HSE06 run on HfZrO4 (Pc), Ga on Hf's site next to Ta on Hf's site, polar orthorhombic phase, Hf and Zr in alternate (001) planes, charge +1, spin 1/2, about C1 symmetry, nucleus: Hf with 7 O at 2.03 to 2.37 Å, 2.37 Å from the atom with the most spin (remark: a lower, rearranged state exists) finished: ∫(ρ↑ − ρ↓) dV over the atom's Voronoi cell = -0.009 electrons, N_d↑ − N_d↓ in the atom's PAW sphere = -0.008 electrons
HSE06 on r²SCAN+rVV10 geometries run on magnesium- and hafnium-codoped wurtzite AlN, with 16.7% and 16.7% of cation sites occupied, respectively, (0001) film biaxially strained by -1%, one Al32Mg8Hf8N48 SQS, P reversal in 48 f.u., lowest path found, path unconstrained finished: calculated band gap E_g (at the transition state) = 3.41 eV
HISS run on near-interface O vacancy in Al2O3/GaN(0001), interface 1, GaN (0001) (Ga face)/amorphous Al2O3, d = 4.8 Å into the Al2O3 (remark: one site in one model; a lower state of another sort isn't counted; a lower structure may be missing; the same calculation in HSE06 missed its lab check) finished: energy of the +2/0 transition level relative to the valence-band edge of GaN = 2.59 eV
PBEsol on r²SCAN geometries run on RuSi (Pm-3m), Ir migration by the vacancy mechanism, on Ru's site, paired with a vacancy of Ru (remark: not checked against measurements; an upper bound; activation energies built on it missed their lab check) finished: migration energy for three-dimensional diffusion = 4.09 eV, E_saddle,max (solute hops) − E_min (solute–vacancy pair) = 3.89 eV
HSE06 run on monoclinic HfO2 (P21/c), C on O's site next to La on Hf's site, on the O site with 4 Hf neighbours at a mean 2.20 Å, net spin 0 μB at charge -1 and 1 μB at charge -2, in a metastable form at charge -2 (remark: a lower electronic state was found; from an extrapolated curve; such barriers missed their lab check, and real ones can be far lower) finished: classical electron capture barrier at charge -1 from the configuration coordinate diagram = 0.13 eV, Marcus barrier for electron capture in charge state -1 = 0.03 eV
ωB97M-V/SMD//B3LYP-D4 run on cleavage of the Ta–O bond by HF in water for the TaO(OH)2-OTaO(OH)2 cluster model of Ta2O5, 3 extra explicit H2O, [etchant] = 1 M, incoming ligand coordinates to the metal first (remark: this method missed its lab check; the metal has fewer neighbors than in many solids, so may react far more easily than its film; the metal may hold too few waters; ωB97M-V's barriers on metals are below measured ones; forms with a further bridge, which can be much lower, were left out) finished: gas-phase electronic term ΔE‡_gas of the Gibbs energy of activation at 25 °C = 44.0 kJ mol⁻¹, implicit solvation contribution to the free energy barrier at 25 °C = 33.7 kJ mol⁻¹, ZPE contribution to ΔG‡ at 25 °C = -7.4 kJ mol⁻¹, ΔH‡_thermal (25 °C, excl. ZPE) = -3.7 kJ mol⁻¹, activation entropy term −TΔS‡ at 25 °C = 7.0 kJ mol⁻¹
r²SCAN+rVV10 run on single potassium atom on free-standing monolayer 1H-MoS2 with O in place of both S atoms of one column (remark: not checked against measurements) finished: ΔE‡ for passage through the sheet, relative to the landing site = 9.48 eV
r²SCAN+rVV10 run on a free-standing (101) film of 6 cation layers cut from tetragonal (P42/nmc) ZrO2, indexed on a 3.6 × 3.6 × 5.2 Å cell, 1×2 cell, bare, doped with 2 Al for Zr and 1 O vacancy per 91 Å² cell, dopants in the second cation layer (remark: not checked against measurements; includes a move of the O vacancy to the surface) finished: mean change on doping in the bond vectors of cation layer 1, counted from the face near the dopants = 0.44 angstrom, mean change on doping in the bond vectors of cation layer 2, counted from the face near the dopants = 0.30 angstrom, mean change on doping in the bond vectors of cation layer 3, counted from the face near the dopants = 0.14 angstrom, mean change on doping in the bond vectors of cation layer 4, counted from the face near the dopants = 0.04 angstrom, mean change on doping in the bond vectors of cation layer 5, counted from the face near the dopants = 0.03 angstrom, mean change on doping in the bond vectors of cation layer 6, counted from the face near the dopants = 0.03 angstrom
HISS run on silicon-I, Mn–B complex (Mn_i–B_Si), N↑ − N↓ equivalent to 5 μB at q = +1 and 4 μB at q = 0 finished: configuration-coordinate difference ΔQ between the q = +1 and q = 0 equilibrium geometries = 0.95 amu^½ Å, maximum ionic displacement between the +1 and 0 charge states = 0.07 angstrom
r²SCAN+rVV10 run on short-circuited Pt/BaTiO3/Pt heterostructure (tetragonal P4mm film, all layers (001)-oriented), 17 cation planes thick, ending in TiO2, fcc Pt strained to fit the film, abrupt single-domain model, with Sn in place of all the outermost cations at its top interface, polarized toward the top interface, reached by spontaneous reversal from the opposite polarity, at the interface that the polarization points away from (remark: not checked against measurements) finished: 2D density of O(film)···Pt(electrode) close contacts = 12.7 per nm², shortest O(film)–Pt(electrode) distance = 2.11 angstrom, mean contact distance between the film's oxygen and the electrode's platinum atoms = 2.11 angstrom, 2D density of Ti(film)···Pt(electrode) close contacts = 25.4 per nm², shortest Ti(film)–Pt(electrode) distance = 2.95 angstrom, mean contact distance between the film's titanium and the electrode's platinum atoms = 2.95 angstrom
RPBE//rev-vdW-DF2 run on reaction Cu(hfac)(vtms)(g) + 2 Al(CH3)3(g) + 2 H2(g) → CuAl(s) + Al(hfac)(CH3)2(g) + vtms(g) + 4 CH4(g), hfac: hexafluoroacetylacetonate, vtms: vinyltrimethylsilane, SiC5H12 (remark: this method missed its lab check, putting depositions too far uphill) finished: ZPE-uncorrected reaction energy (electronic energies only) = -5.03 eV, free energy change of the reaction at 200 °C, 1 bar of each gas = -4.98 eV, free energy change of the reaction at 300 °C, 1 bar of each gas = -5.04 eV, free energy change of the reaction at 400 °C, 1 bar of each gas = -5.09 eV
transition-state theory with Eckart tunneling on ωB97M-V//ωB97X-D3(BJ) run on ligand redistribution Ti(CH3)Cl3(g) + SiH(CH3)3(g) → TiH(CH3)Cl2(g) + SiCl(CH3)3(g) (remark: not checked against measurements) finished: log10 k_HPL at 100 °C (k in cm³/molecule/s) = -29.4, log10 k_HPL at 200 °C (k in cm³/molecule/s) = -26.4, log10 k_HPL at 300 °C (k in cm³/molecule/s) = -24.5, log10 k_HPL at 400 °C (k in cm³/molecule/s) = -23.1
RPBE run on V at the Σ3 (111)[1-10] symmetric tilt grain boundary in fcc Cu, one solute atom per 0.66 nm² (remark: the same calculation in r2SCAN missed its lab check) finished: E_seg,min (from a bulk Cu substitutional site, negative if bound) = 0.01 eV
r²SCAN ΔSCF on r²SCAN+rVV10 geometries run on bare Rh(111) slab, C atom (bonded to 2 H and 2 C) of intact adsorbed CpH, coverage = 1.01/nm2 (remark: not checked against measurements) finished: core-level C 1s binding-energy shift (relative to C bonded to 2 H and 2 C in gaseous CpH, after adding the adsorbate-free surface's work function) = -1.59 eV, initial-state part of the C 1s shift (relative to C bonded to 2 H and 2 C in gaseous CpH, after adding the adsorbate-free surface's work function) = 1.22 eV, final-state (screening) part of the C 1s shift (relative to C bonded to 2 H and 2 C in gaseous CpH, after adding the adsorbate-free surface's work function) = -2.81 eV
harmonic transition-state theory on r²SCAN+rVV10//rev-vdW-DF2 run on reaction ScCl3* + Si* → ScCl2* + SiCl* on Sc/Si-terminated ScSi(010) (axes c < a < b) (remark: the same calculation in rev-vdW-DF2 missed its lab check on barriers; a bond is so stretched that an adsorbate may be little more than its pieces; close to its periodic image, so may depend on the cell's size) finished: lg(k_rev/s⁻¹) at 300 °C, site-normalised, unit coverages = 4.2
RPBE on rescaled r²SCAN geometries run on WC (P-6m2), free-standing 1.59 nm diameter [0001] nanowire, 54 atoms per repeat, as W27C27 (remark: this method missed its lab check on elements' work functions) finished: work function = 4.94 eV